With BLYP, we obtain for Sr3In2SnGe (Imm2) (on the lattice of Sr3Al2SnGe) an electronic density of states near the Fermi level (within about 0.2 eV) of 0.289 states/eV per atom.

Calculations on NbScO$_{4}$ (C2/c, #15) with HSE06+BSE yield a lowest direct exciton binding energy of 0.615 eV and a real part of the complex refractive index at 589 nm with excitonic effects of 2.379.